Computed values

bare W(110), reaction SiH3(NiPr2) → SiH3* + NiPr2* (dissociative adsorption), 1.13 nm² cell
functional: r²SCAN+rVV10
d(Si–N) at the TS (bond cleaved): 2.54 Å
νi(TS), lower bound: 134 cm⁻¹